Simulation summary

| crystal | space group | method | remark | formation energy per atom [eV atom⁻¹] |
|---|---|---|---|---|
| CuAsTe | No. 31 | r2SCAN+rVV10 | doubtful: it includes the strain energy of another functional's geometry | 0.05 |
| Ti2PdCu | P4/mmm | HSE06 hybrid DFT | - | -0.25 |
| CoPdGe4 | R-3m | r2SCAN meta-GGA | - | -0.08 |
| LiZn2ScO4 | No. 121 | HSE06 hybrid DFT | - | -2.25 |
| Sr2Ag2SeTeF2 | No. 99 | r2SCAN meta-GGA | - | -2.21 |
| TlGa4AlSb6 | No. 156 | HSE06 hybrid DFT | doubtful: it includes the strain energy of another functional's geometry | -0.18 |
| Ta2VPt | No. 123 | DFT-LDA | - | -0.32 |
| In2Al4N3As3 | No. 156 | r2SCAN+rVV10+SOC | - | -0.41 |
| PbHgSTe | No. 25 | PBEsol+D3(BJ) | doubtful: it includes the strain energy of another functional's geometry | -0.13 |
| Pt6GaSb | No. 225 | optB88-vdW | doubtful: it includes the strain energy of another functional's geometry | -0.16 |
| In4Al3P6As | No. 160 | HSE06 hybrid DFT | - | -0.47 |
| InGa2B2Bi5 | No. 160 | r2SCAN meta-GGA | - | 0.44 |
| La4Ga2O | No. 139 | r2SCAN meta-GGA | - | -1.24 |
| Pb4Be2S3Se3 | No. 12 | r2SCAN meta-GGA | - | -0.62 |
| Mg2AlGa3O8 | No. 166 | DFT (PBEsol) | - | -2.41 |
| Ag2Au2Br3Cl5 | No. 1 | SevenNet-0+D3(BJ) (machine-learned potential) | - | -0.46 |
| Y2CF2 | No. 164 | RPA@r2SCAN | - | -2.66 |
| Cd2GeSiAs4 | No. 121 | DFT-LDA | - | 0.00 |
| Al4S4TeSe | No. 44 | DFT-LDA | - | -0.99 |
| Sn2PtS2Se4 | No. 156 | GAM | doubtful: it includes the strain energy of another functional's geometry | -0.13 |
| YPt2Ag3 | No. 44 | MACE-MPA-0 (machine-learned potential) | - | -0.46 |
| Ag2ZnSiO4 | No. 121 | HSE06 hybrid DFT | - | -1.48 |
| NbNiCu2 | No. 99 | DFT (PBEsol) | - | -0.02 |
| ZrNbW2N4 | Pmm2 | DFT (PBEsol) | - | -0.94 |
| Au2B2STe2Se | No. 5 | r2SCAN meta-GGA | - | 0.07 |
| SrPb2O2Br2 | No. 12 | rVV10 | - | -1.79 |
| NbIr2Ga | I4/mmm | WC | doubtful: it includes the strain energy of another functional's geometry | -0.55 |
| La2YGe | No. 123 | r2SCAN+SOC | - | -0.41 |
| PbSi2Ge | No. 8 | DFT (PBEsol) | - | 0.27 |
| Zr3Pd4As4 | No. 121 | rev-vdW-DF2 | - | -0.69 |
| In4LaY | F-43m | mBEEF | - | -0.55 |
| NbMoCu6 | No. 123 | MACE-MPA-0 (machine-learned potential) | - | 0.24 |